Calculated properties

We ran r2SCAN on orthorhombic Ca₇LaNi₄Co₄N₈ (Pmm2, no. 25) and found that its atomic volume is 15 Å^3/atom.
We ran r2SCAN on rhombohedral Zr₂CN (R-3m, no. 166) and found that its ΔHf is -1.5 eV per atom.
When Hf2SeBr2 (P63/mmc) is calculated with r2SCAN+D4, the atomic volume is 23 Å^3/atom.
When triclinic lanthanum nickel manganite (P-1, no. 2) is calculated with derived from the RPA on the spins' coupling (on r2SCAN+U's orbitals), the EFM − E_AFM for the lowest antiparallel configuration (RPA) is 61 meV per magnetic atom.